formula	system	functional	remark	result
AlN(101̄0) with NH₂ and H coadsorbed one per site on all first-layer Al and N atoms respectively	band of the symmetric N-C stretch of CH3 bonded to N (mixed with the rock of CH3 bonded to N; 3 modes per cell) at the reacting site after the step N-H* + Hf(NMe2)4 → N-Hf(NMe2)3* + HNMe2, A_cell = 0.9 nm²	r2SCAN+rVV10	noisy force constants; the product may have lower forms	Cartesian force constant between the bond's two atoms (along the bond) 20.1 eV/Å²; share of the named motion in the band 48 %
fluorinated β-Ga2O3(010), with 2.9 terminal F and 8.7 bridging F per nm²	band of the Ga-F stretch of F bonded to Ga (4 modes per cell), 1.4 nm² cell	r2SCAN+rVV10	noisy force constants	Cartesian force constant between the bond's two atoms (along the bond) 23.2 eV/Å²
amorphous SiO₂ surface model (OH coverage = 4.1 nm⁻²)	band of the Si-O stretch of OH bonded to Si (mixed with the motion of the slab's own bonds; the lower in wavenumber of 2 such; one mode per cell) at the reacting site after the step O-H* + SiMe3(NMe2) → O-SiMe2(NMe2)* + CH4, A_cell = 1.5 nm²	r2SCAN+rVV10	one small patch, and a learned potential made the glass; noisy force constants; the product may have lower forms	Cartesian force constant between the bond's two atoms (along the bond) 26.2 eV/Å²; share of the named motion in the band 70 %